DFT results

DFT (PBE) predicts that a (100) slab of TaNbN2 (space group Imm2) (film thickness 5.9 Å) has a work function Φ of 4.19 eV.
DFT (PBE) gives a (10-10) slab of PtNiTe2 (space group P-3m1) (film thickness 7.2 Å) a work function Φ of 4.54 eV.
DFT (r2SCAN) gives a sheet of SbTaSe4 (space group Cm) (3 ML) a work function Φ of 5.54 eV.
DFT (r2SCAN) predicts that a (010) slab of marcasite iron ditelluride (film thickness 18.5 Å) (remark: doubtful) has a work function Φ of 4.85 eV.